First-principles data

With r2SCAN+rVV10, we obtain for triclinic Pr₆RuBr₁₀(001) surface [P-1] (Br termination above Br, Br and Pr) (remark: 4f levels left out) a calculated energy gap at the surface of 0.33 eV.
Calculations on orthorhombic Cs₂DyCl₅(001) surface [Pnma] (Cs termination above Cl and 2 Cl) with r2SCAN+rVV10 (remark: 4f levels left out) yield a calculated energy gap at the surface of 5.28 eV.
With r²SCAN, we obtain for the (013) surface of kukharenkoite-(La) (Ba₂La(CO₃)₃F) (F termination above 4 O) a calculated energy gap at the surface of 4.61 eV.
With r2SCAN+U, we obtain for orthorhombic Ca₂VO₄(201) surface [Pbam] (Ca termination above O) a calculated energy gap at the surface of 0.93 eV.
Calculations on tetragonal Fe₂GeO₄(001) surface [I4₁/a] (half a layer of Fe₂O₄ termination above Ge, Fe₂O₄ and Ge) with r2SCAN+U yield a calculated energy gap at the surface of 1.65 eV.
Calculations on the (010) surface of SbO(SO4) [P-1] (ending in O over S and O) with r²SCAN yield a calculated energy gap at the surface of 2.36 eV.
Calculations on monoclinic Sr₅Mn₂N₆(11-1) surface [C2/c] (Sr (out of SrN) termination above N (out of SrN) and Sr) with r²SCAN yield a calculated energy gap at the surface of 0.03 eV.
Calculations on monoclinic NiV₂O₆(100) surface [C2/c] (2 O termination above V and O) with r2SCAN+U yield a calculated energy gap at the surface of 2.11 eV.